Simulation summary

When one Rh atom on free-standing graphene with a divacancy whose 4 rim atoms each carry one H (where it lands) is calculated with r2SCAN+rVV10, the Rh Bader charge is 0.29 e, the Hirshfeld magnetic moment of Rh is 0.58 μB, the M_tot is 1 μB and the closest Rh–C distance is 2.10 angstrom. We ran r2SCAN+rVV10//rev-vdW-DF2 on Ru(C₂H₅)F₄* → Ru(C₂H₄)F₄* + H* on the Al-terminated RuAl(100) surface (remark: the same calculation in rev-vdW-DF2 missed its lab check) and found that its forward activation barrier from the adsorbed reactant is 2.31 eV. We ran ωB97X-D3(BJ) on the transition state of the gas-phase reaction CH3CH2SH + cyclo[OSiH2OSiH2] → CH3CH2SSiH2OSiH2OH (singlet path; second reactant: a molecular model of a siloxane ring of two Si; surface modeled: silica) and found that its forming Si–S bond length is 2.40 angstrom and its MBO of the forming Si–S bond is 0.73. When a surface Al atom (bonded to 6 Ni and 4 Al, and to C of the adsorbate; level with the adsorbate-free surface's top heavy atom; one of 2 alike) beside reacted CF2 (split into CF (on Al and Ni) and F (on Al)) on NiAl(110) (clean surface) (adsorbed at a surface density of 1.08 × 10¹⁴ per cm²) is calculated with r2SCAN ΔSCF on r2SCAN+rVV10 geometries (remark: its lab check passed, but had no case like this; other products may be lower), the Al 2p3/2 CLS relative to the substrate component is 0.04 eV, the Al 2p3/2 core-level shift excluding final-state screening, relative to the same line of the substrate is 0.23 eV and the core-hole screening contribution to the Al 2p3/2 BE shift relative to the substrate signal is -0.19 eV. We ran r2SCAN+rVV10 on NiCp2 adsorbed on hydroxylated monoclinic ZrO2(-111), with 4.5 bridging OH per nm² (coverage 0.75 per nm², intact) and found that its surface deformation energy is 0.08 eV, its molecular deformation energy on adsorption is 0.02 eV, its ΔE_int of the deformed adsorbate and slab is -0.99 eV and its dispersion component of the adsorption energy from the nonlocal correlation functional is -0.47 eV. We ran r2SCAN ΔSCF on r2SCAN+rVV10 geometries on a C atom (bonded to H and 2 C, and to Co of the surface; one of 2 alike) of intact adsorbed CpH on clean CoSi₂(111) with the surface stacking sequence Si/Co/Si (adsorbed at a surface density of 0.91 × 10¹⁴ per cm²) (remark: its lab check passed, but had no case like this) and found that its carbon 1s electron binding energy below the Fermi level after calibration against a single experimental peak is 283.98 eV. When AlMe3 adsorbed on TiN(111), with a full layer of O in the places of the next N (not dissociated, surface concentration 1.08E14 cm-2) is calculated with r2SCAN+rVV10 (remark: not checked against measurements; an idealized termination; at best metastable, as a reacted form is lower in r2SCAN+rVV10; a bond of the surface opens), the adsorption energy referenced to half a gas-phase Al2Me6 dimer is -0.54 eV. We ran r2SCAN on an O atom (bonded to 4 In; 2.72 Å from the defect) at an O vacancy holding one H (charge -1; as H on metal; the missing O was bonded to 3 In and 1 Zn; nearest metals Zn at 1.6 Å, In at 2.1 Å, In at 2.2 Å, In at 3.6 Å and In at 3.7 Å) in amorphous In-Ga-Zn oxide (In:Ga:Zn = 4:1:1) (remark: such values missed their lab check; a learned potential made the glass; it may ionize in a larger cell; metals trap two of the electrons, and in HSE06 such forms are almost never as stable as charge +1; includes a lasting rearrangement of the glass) and found that its ¹⁷O quadrupole coupling constant (C_Q) is 1.79 MHz and its quadrupolar asymmetry parameter η_Q is 0.48. When the gas-phase ligand exchange NbH3Cp2 + SiH3N(CH3)2 → NbH2(N(CH3)2)Cp2 + SiH4 is calculated with ωB97X-D3(BJ), the r(Nb–N) for the bond formed in the first product is 2.09 angstrom, the first-product Mayer bond order for the newly created Nb–N bond is 0.85, the charge on Nb in the first product from Hirshfeld population analysis is 0.55 e, the interatomic distance R(Si-H) of the newly created bond in the second product is 1.48 angstrom, the Mayer bond order of the second product's new silicon–hydrogen bond is 0.96 and the Hirshfeld charge of the silicon atom in the second product is 0.29 e. When SiH3(NEt2) adsorbed on amorphous HfO2 with 6.7 OH per nm² (coverage 0.84 per nm², intact) is calculated with RPBE-D3//r2SCAN+rVV10 (remark: not checked against measurements; one small patch, and a learned potential made the glass), the adsorption energy, negative when adsorption is favourable is -0.97 eV. We ran ωB97X-D3(BJ) on gaseous RhOI⁺ (quartet, cation of: iodooxorhodium) (remark: a ground state's spin is unsure) and found that its net Hirshfeld charge on the Rh atom is 0.71 e, its net Hirshfeld charge on the O atom is -0.10 e, its net Hirshfeld charge on the I atom is 0.40 e, its Hirshfeld N_α − N_β for the Rh atom is 1.30, its Hirshfeld N_α − N_β for the O atom is 0.90 and its Hirshfeld N_α − N_β for the I atom is 0.80. When the gas-phase reaction GeBr4 + H2O → GeBr3(OH) + HBr is calculated with transition-state theory on ωB97M(2)//PBE0-D3(BJ) (remark: not checked against measurements; the barrier from the reactants' complex may be much higher), the log10 of the rate per molecule in s⁻¹ at a co-reactant partial pressure of 100 Pa and 200 °C is -8.2, the log10 of the rate per molecule in s⁻¹ at a co-reactant partial pressure of 100 Pa and 300 °C is -6.3 and the log10 of the rate per molecule in s⁻¹ at a co-reactant partial pressure of 100 Pa and 400 °C is -4.9. When a lone Co adatom at a B-type step edge on the Co(0001) surface is calculated with transition-state theory on r2SCAN+rVV10 with RPBE's prefactor (remark: this method missed its lab check on barriers), the periphery-diffusion hopping rate per path along the foot of the step at 25 °C is 2.7e+07 s⁻¹, the periphery-diffusion hopping rate per path along the foot of the step at 100 °C is 2.6e+08 s⁻¹, the periphery-diffusion hopping rate per path along the foot of the step at 250 °C is 3.5e+09 s⁻¹ and the periphery-diffusion hopping rate per path along the foot of the step at 400 °C is 1.5e+10 s⁻¹. When an adlayer of atomic Zr on Si-terminated ZrSi2(021) (axes c < a < b) (0.92 nm² cell) is calculated with optB88-vdW//rev-vdW-DF2 (remark: not checked against measurements; the surface itself rearranges; may be far too high, as forms that rebuild the surface were set aside), the average formation energy per adsorbate at a coverage of 14.2 nm⁻², relative to bulk Zr is 0.09 eV. When a lone rhodium adatom at an A step on Rh(111) whose edge has tantalum in every second site is calculated with PBEsol (remark: the same calculation in r2SCAN+rVV10 missed its lab check on barriers; the added element's arrangement is assumed), the upper-terrace surface diffusion activation energy, hop mechanism is 0.232 eV, the E_a for hopping along the step foot is 1.000 eV, the step-down diffusion barrier via the hopping mechanism, relative to the upper-edge site is 0.661 eV, the excess energy of the hop-down transition state over the terrace-hop transition state is -0.222 eV, the push-out barrier for step descent, from the upper edge is 0.466 eV and the step-edge (Ehrlich–Schwoebel) barrier for interlayer exchange, descent saddle minus terrace saddle is -0.417 eV. We ran r2SCAN with spin–orbit coupling + Boltzmann transport on intermetallic Au₂InGa₂ [P6₃/mmc] (remark: the same calculation in r2SCAN missed its lab check) and found that its ρ_a(373 K), phonon-limited is 13.0 micro-ohm cm, its ρ_c(373 K), phonon-limited is 33.1 micro-ohm cm and its phonon-limited electrical resistivity at 373 K, averaged over directions is 16.3 micro-ohm cm. When the removal of one surface atom as SiCl4(g) on Si0.5Ge0.5(100)-(2×1), with one H on each dimer atom, after replacing 6.5 H per nm² by Cl (1.23 nm² cell) is calculated with RPBE//r2SCAN+rVV10 (remark: not checked against measurements; an upper bound; one random arrangement of the alloy), the energy cost of removal at the easiest site found, with any ligands abstracted from the surface is 1.58 eV. When the gas-phase reaction Ag(iPr-fmd) → Ag + iPr-fmd (iPr-fmd: N,N'-diisopropylformamidinato) is calculated with CCSD(T)//PBE0-D3(BJ) (remark: not checked against measurements), the ΔH_diss(298 K) of the bond is 209.6 kJ mol⁻¹. When the gas-phase dissociative electron attachment e⁻ + InH3(NHMe2) → InH2(NHMe2)⁻ (as loosely held pieces) + H is calculated with ωB97M-V//ωB97X-D3(BJ) (remark: not checked against measurements), the reaction threshold energy from thermochemistry at 0 K is 2.28 eV. When the gas-phase dissociative electron attachment e⁻ + Ti(O)H → TiH⁻ + O is calculated with CCSD(T)//ωB97X-D3(BJ) (remark: not checked against measurements; some of this molecule's thresholds have a large triples correction), the reaction threshold energy from thermochemistry at 0 K is 6.43 eV. When an interstitial Br atom in indium gallium zinc oxide (InGaZnO₄) [P2/m] (cation-ordered structure, lowest-energy configuration along the migration path) is calculated with HSE06 (remark: a rival form or path lies close; not checked against measurements), the P_min (q = +1, E_F at VBM), lowest principal value of the elastic dipole tensor P_ij (P > 0 for expansion) is 20.2 eV, the intermediate principal value of the elastic dipole tensor (positive = expansive) for charge state +1, Fermi level at the VBM is 30.2 eV and the highest elastic dipole principal value for the defect with charge +1, Fermi level at the top of the valence band (expansion positive) is 37.7 eV. We ran optB88-vdW//r2SCAN+rVV10 on (diisopropylamino)silane adsorbed on a full inhibitor layer of (dimethylamino)trimethylsilane (bound by SiMe3(NMe2) → SiC5H14N* + ½ H2; 2.0 per nm²) on bare tungsten(110) (1.48 nm² supercell) (remark: not checked against measurements; the inhibitors move aside, over an unknown barrier) and found that its energy of molecular adsorption, with negative values meaning bound is -1.03 eV. When the reaction RuO4 → RuO3* + O* at a full inhibitor layer of ethanethiol (bound by EtSH → C2H5S* + ½ H2; 6.1 per nm²), less one molecule per cell, on bare copper(111) (lateral cell area 1.48 nm², under 10 Pa of gas) is calculated with transition-state theory on rev-vdW-DF2//r2SCAN+rVV10 (remark: not checked against measurements; from a constrained structure, not a true saddle; with estimated vibrations), the Arrhenius activation energy of the reaction from the adsorbed state at 250 °C is 0.87 eV, the log k (base 10, k in s⁻¹) for the surface reaction from the adsorbed state at 250 °C is 4.8, the log10 of the backward rate constant (s⁻¹) at 250 °C is 11.5 and the log10 of the site-normalised forward rate (s⁻¹) at 250 °C, reverse step neglected is 4.1. When B2 TiRu [Pm-3m] (r2SCAN structure) is calculated with r2SCAN with spin–orbit coupling + Boltzmann transport with a constant mean free path (remark: not checked against measurements), the orbital contribution to the transverse MR ratio (3-axis avg., B·λ = 100 T·nm) is 0.48 %, the orbital contribution to the transverse MR ratio (3-axis avg., B·λ = 1000 T·nm) is 31 %, the ordinary (orbital) longitudinal magnetoresistance averaged over three axes at a field–mean-free-path product of 100 T nm is 0.018 % and the ordinary (orbital) longitudinal magnetoresistance averaged over three axes at a field–mean-free-path product of 1000 T nm is 0.49 %. When the reaction Ru(EtCp)(dmpd)* → Ru(cyclo[C(CHCH3)CHCHCHCH])(dmpd)* + H* on Ru(0001) precovered with 3.8 NH per nm² (1.59 nm² cell, dmpd: 2,4-dimethylpentadienyl) is calculated with rev-vdW-DF2 (remark: this method missed its lab check on clean surfaces' barriers; any barrier to entering the layer is left out), the transition-state energy relative to the gas-phase reactant is -0.32 eV. We ran r2SCAN+rVV10 on lithium adatom on a free-standing trigonal-prismatic (2H) MoTe₂ monolayer (remark: not checked against measurements) and found that its binding energy of the free neutral atom to the sheet (positive if bound) is 1.57 eV. We ran ωB97M-V//ωB97X-D3(BJ) on gaseous NiF3 (name: nickel trifluoride) (remark: not checked against measurements; unsure, as CCSD(T) disagrees; the double hybrid and the other functionals disagree; not a one-electron transition, so may not be a spectrum's first strong band) and found that its IE_v is 13.65 eV. When a Si atom (in a molecule with no bond to the surface; bonded to 4 O) of intact adsorbed Si(OEt)4 on amorphous SiO2 with 4.1 Si-CH3 per nm² (coverage 0.69 per nm²) is calculated with r2SCAN on r2SCAN+rVV10 geometries (remark: one small patch, and a learned potential made the glass), the ground-state QTAIM charge of Si is 3.19 e, the Bader charge of Si with the core hole (hole charge included) is 3.41 e and the Bader electrons gained by the adsorbate upon core-hole creation (overestimates the charge transfer) is 0.05. When the Ruddlesden–Popper (RP) compound Ca₄Sn₃O₁₀ (P21/c space group, no applied stress, a ≤ b in the frame of the ideal RP cell) is calculated with PBEsol on r2SCAN+rVV10 geometries (remark: this method missed its lab check; the Ruddlesden-Popper cell can't hold tilts that may lower it), the high-frequency dielectric constant along a is 4.17, the relative permittivity at optical frequencies for E ∥ b is 4.17 and the clamped-ion dielectric constant in the c direction is 4.12. When the (104)[010] symmetric tilt grain boundary in C11b MoSi2 is calculated with LAK + Landauer transport (remark: the same calculation in r2SCAN missed its lab check on pure metals' clean boundaries; sensitive to the cell, as the crystal has few channels), the specific resistance is 16.4 fΩ m², the mean electron reflection probability is 66.3 % and the Landauer conductance divided by cross-sectional area is 0.04039 ×10¹⁵ S/m². We ran HSE06 (relaxed in HSE06) on an interstitial O2 molecule in amorphous In-Zn oxide (In:Zn = 5:1) (at a site beside a void where it rests at charge 0 as a triplet O2 molecule, with O bonded to In at 2.64 Å, and O bonded to In at 2.47 Å) (remark: a learned potential made the glass; not checked against measurements, and a related check on crystals missed; one site in one model) and found that its acceptor level (0/-) below E_c is 0.66 eV. When an interstitial Pt atom in anatase TiO₂ [I4₁/amd] is calculated with G0W0@r2SCAN + r2SCAN relaxation energies (remark: a lower state may be missing; spin-orbit coupling matters here, and is left out; less sure for a partly filled d or f shell; an unsure finite-size correction; the carriers may be the host's own; a charge may not be stable; the host's gap is unsure; a doubtful quasiparticle; not converged with the cell's size; not checked against measurements), the transition level (5+/4+) above E_v is -0.13 eV.